## Fe7O8 (No. 2), (01-1) slab, Fe3O4 termination above Fe4O4 and, on the other side, Fe4O4 termination above Fe3O4
r²SCAN+U results
γ_avg: 0.79 J/m2
mean direction-averaged surface stress (tensile positive): 2.0 N/m

## Mg3Se2S (Cc), (001) surface, ending in 2 Mg over Se2S and, on the other side, ending in Mg over Se2S
r²SCAN+rVV10 results
γ_avg: 1.01 J/m2
mean direction-averaged surface stress (tensile positive): 0.1 N/m